DFT results

At the r2SCAN+rVV10 level, orthorhombic Rb$_{2}$S$_{2}$Se (space group Cmc2$_{1}$) shows a bulk modulus of 20 GPa.